Calculated properties

According to HSE06, Cs₂NaO₁₂Pu₃ (R3̄m, No. 166) has a theoretical minimum direct band gap of 2.54 eV.
At the r2SCAN+U level, α-FeO₄S shows a nearest-neighbour S–O distance of 1.46 Å and a nearest-neighbour Fe–O distance of 2.05 Å.
At the r2SCAN+rVV10 level, C₃₆H₃₀O₆ (P1̄, No. 2) shows a C 2p orbital occupancy per atom of 2.7, a centre of gravity of the occupied C 2p states with respect to the top of the valence band of -5.53 eV, a H 1s orbital occupancy per atom of 0.7, a centre of gravity of the occupied H 1s states with respect to the top of the valence band of -6.27 eV, an O 2p orbital occupancy per atom of 4.1 and a centre of gravity of the occupied O 2p states with respect to the top of the valence band of -6.12 eV.
According to HSE06, Na2TlMnCl8 (P-1) has a theoretical minimum direct band gap of 2.32 eV and a theoretical band gap with SOC of 2.30 eV.